Simulation summary

Formula	Space group	Case	Functional	Remark	Result
Co (cobalt)	P6_3/mmc	(0001) cleavage through a layer of substitutional Ti on Co sites, 4.78 Ti atoms/nm² (1 per 4 primitive surface cells), charge-neutral supercell, cleaved between atomic layers 1.98 Å apart	r²SCAN+rVV10 on rescaled PBEsol geometries	not checked against measurements	Griffith work of fracture after relaxation (both fracture surfaces together) 4.96 J m⁻²
RuAl (ruthenium aluminide)	Pm-3m	(100) cleavage, interlayer spacing 1.49 Å at the cut, Ru termination on one face and Al on the other	RPBE on rescaled r²SCAN geometries	not checked against measurements; may be of another magnetic state	relaxed work of separation W_sep in the 1×1 surface cell (both surfaces combined) 4.92 J m⁻²; rigid W_sep (both faces together, unrelaxed) 5.33 J m⁻²; maximum traction under rigid separation (estimated at the r2SCAN peak-traction opening) 32.8 GPa
Cu	Fm-3m	cleavage on the (210) plane, cut between atomic planes 0.80 Å apart	r²SCAN+rVV10 on r²SCAN geometries	not checked against measurements	relaxed work of separation W_sep in the 1×1 surface cell (both surfaces combined) 4.41 J m⁻²; rigid W_sep (both faces together, unrelaxed) 4.55 J m⁻²; maximum traction under rigid separation (estimated at the r2SCAN peak-traction opening) 24.6 GPa
Ru (ruthenium metal)	P6_3/mmc	(0001) cleavage through a layer of interstitial H, 3.95 H atoms/nm² (1 per 4 primitive surface cells), charge-neutral supercell, cleaved between atomic layers 2.13 Å apart	DFT (r2SCAN)	not checked against measurements	Griffith work of fracture after relaxation (both fracture surfaces together) 5.10 J m⁻²